alpha-Al$_{2}$O$_{3}$ (R$\bar{3}$c, #167), La substitutional on Al neighboring H at an interstitial site, charge 0, spin 1/2, about C1 symmetry, nucleus: O with 4 Al at 1.87 to 1.97 Å and 1 H at 2.02 Å, 2.02 Å from the atom with the most spin by DFT-HSE06 (remark: this charge is never the stable one) → principal ¹⁷O hyperfine value (smallest in size) -32.5 MHz, principal ¹⁷O hyperfine value (middle in size) -32.6 MHz, principal ¹⁷O hyperfine value (largest in size) -63.5 MHz, core-polarization part of the isotropic ¹⁷O hyperfine coupling 7.68 MHz
baddeleyite (ZrO$_{2}$), Nb substitutional on Zr neighboring a Sc substitutional on Zr, charge -1, spin 1/2, about C1 symmetry, nucleus: O with 1 Nb at 2.13 Å and 3 Zr at 2.16 to 2.28 Å, 2.13 Å from the atom with the most spin by DFT-HSE06 → principal ¹⁷O hyperfine value (smallest in size) 3.44 MHz, principal ¹⁷O hyperfine value (middle in size) -3.46 MHz, principal ¹⁷O hyperfine value (largest in size) 4.86 MHz, core-polarization part of the isotropic ¹⁷O hyperfine coupling 0.40 MHz
alpha-quartz SiO2 (P3221), S on O's site next to interstitial F, charge 0, spin 1/2, about C1 symmetry, nucleus: O with 2 Si at 1.61 to 1.62 Å, 3.19 Å from the atom with the most spin by DFT-HSE06 → principal ¹⁷O hyperfine value (smallest in size) -4.40 MHz, principal ¹⁷O hyperfine value (middle in size) -4.43 MHz, principal ¹⁷O hyperfine value (largest in size) -9.03 MHz, core-polarization part of the isotropic ¹⁷O hyperfine coupling 0.96 MHz
monoclinic Ga$_{2}$O$_{3}$, Al substitutional on Ga neighboring a Li substitutional on Ga, charge +1, spin 3/2, on the Ga site with 4 O at a mean 1.84 Å and the Ga site with 6 O at a mean 2.00 Å, about C1 symmetry, nucleus: O with 1 Al at 1.94 Å, 1 Li at 1.94 Å and 1 Ga at 2.05 Å, with the most spin by DFT-HSE06 (remark: the ground state is unsure) → principal ¹⁷O hyperfine value (smallest in size) 27.3 MHz, principal ¹⁷O hyperfine value (middle in size) 28.2 MHz, principal ¹⁷O hyperfine value (largest in size) -105 MHz, core-polarization part of the isotropic ¹⁷O hyperfine coupling 38.0 MHz
B1 MgO, N substitutional on O neighboring a Mg vacancy defect, charge -1, spin 1, about C2v symmetry, nucleus: O with 5 Mg at 1.99 to 2.06 Å, 3.05 Å from the atom with the most spin, mean of 4 alike by DFT-HSE06 → principal ¹⁷O hyperfine value (smallest in size) -0.09 MHz, principal ¹⁷O hyperfine value (middle in size) -0.11 MHz, principal ¹⁷O hyperfine value (largest in size) -7.13 MHz, core-polarization part of the isotropic ¹⁷O hyperfine coupling 1.72 MHz
monoclinic HfO$_{2}$, S substitutional on O neighboring a Sn substitutional on Hf, charge -1, spin 1/2, on the O site with 3 Hf at a mean 2.08 Å, about C1 symmetry, nucleus: O with 3 Hf at 2.14 to 2.22 Å, 1 Sn at 2.20 Å and 1 O at 2.46 Å, 2.2 Å from the atom with the most spin by DFT-HSE06 (remark: this charge is never the stable one) → principal ¹⁷O hyperfine value (smallest in size) -113 MHz, principal ¹⁷O hyperfine value (middle in size) -114 MHz, principal ¹⁷O hyperfine value (largest in size) -152 MHz, core-polarization part of the isotropic ¹⁷O hyperfine coupling 8.87 MHz
HfSiO4 (I41/amd), Co on Hf's site, charge +1, spin 3, about C1 symmetry, nucleus: O with 1 Si at 1.63 Å, 1 Co at 1.97 Å and 1 Hf at 2.25 Å, 1.97 Å from the atom with the most spin by DFT-HSE06 (remark: a lower, rearranged state exists; the ground state is unsure) → principal ¹⁷O hyperfine value (smallest in size) -8.82 MHz, principal ¹⁷O hyperfine value (middle in size) -12.9 MHz, principal ¹⁷O hyperfine value (largest in size) -16.7 MHz, core-polarization part of the isotropic ¹⁷O hyperfine coupling 2.66 MHz
ordered Hf$_{0.5}$Zr$_{0.5}$O$_{2}$ (Pc, #7), Sc substitutional on Hf neighboring a Ta substitutional on Hf, polar orthorhombic phase, Hf and Zr in alternate (001) planes, charge -1, spin 1/2, about C1 symmetry, nucleus: O with 1 Ta at 2.05 Å, 1 Zr at 2.13 Å and 1 Hf at 2.15 Å, 2.05 Å from the atom with the most spin by DFT-HSE06 → principal ¹⁷O hyperfine value (smallest in size) -3.00 MHz, principal ¹⁷O hyperfine value (middle in size) 6.96 MHz, principal ¹⁷O hyperfine value (largest in size) 8.30 MHz, core-polarization part of the isotropic ¹⁷O hyperfine coupling 0.85 MHz
hexagonal La2O3 (P-3m1), Zr on La's site next to a vacancy of O, charge -2, spin 3/2, on the O site with 4 La at a mean 2.39 Å, about C3v symmetry, nucleus: O with 1 Zr at 2.06 Å and 3 La at 2.41 to 2.61 Å, 2.61 Å from the atom with the most spin, mean of 3 alike by DFT-HSE06 → principal ¹⁷O hyperfine value (smallest in size) 0.80 MHz, principal ¹⁷O hyperfine value (middle in size) -1.76 MHz, principal ¹⁷O hyperfine value (largest in size) -4.07 MHz, core-polarization part of the isotropic ¹⁷O hyperfine coupling 1.62 MHz
α-quartz GeO2 (P3121), F on O's site next to Hf on Ge's site, charge 0, spin 1/2, about C1 symmetry, nucleus: O with 2 Ge at 1.74 to 1.75 Å, 3.37 Å from the atom with the most spin by DFT-HSE06 (remark: this charge is never the stable one) → principal ¹⁷O hyperfine value (smallest in size) -10.4 MHz, principal ¹⁷O hyperfine value (middle in size) -10.4 MHz, principal ¹⁷O hyperfine value (largest in size) -13.6 MHz, core-polarization part of the isotropic ¹⁷O hyperfine coupling 0.48 MHz
rutile (TiO$_{2}$), Ga substitutional on Ti neighboring an O vacancy defect, charge +2, spin 1/2, about C1 symmetry, nucleus: O with 2 Ti at 1.90 to 2.01 Å and 1 Ga at 1.95 Å, 2.68 Å from the atom with the most spin by DFT-HSE06 → principal ¹⁷O hyperfine value (smallest in size) 0.04 MHz, principal ¹⁷O hyperfine value (middle in size) -0.23 MHz, principal ¹⁷O hyperfine value (largest in size) -10.8 MHz, core-polarization part of the isotropic ¹⁷O hyperfine coupling 2.62 MHz
cubic Y2O3 (Ia-3), Hf on Y's site next to interstitial O, charge 0, spin 1/2, on the Y site with 6 O at a mean 2.28 Å, about C1 symmetry, nucleus: O with 4 Y at 2.23 to 2.32 Å, 2.82 Å from the atom with the most spin by DFT-HSE06 (remark: this charge is never the stable one) → principal ¹⁷O hyperfine value (smallest in size) -0.86 MHz, principal ¹⁷O hyperfine value (middle in size) -0.91 MHz, principal ¹⁷O hyperfine value (largest in size) -14.2 MHz, core-polarization part of the isotropic ¹⁷O hyperfine coupling 3.59 MHz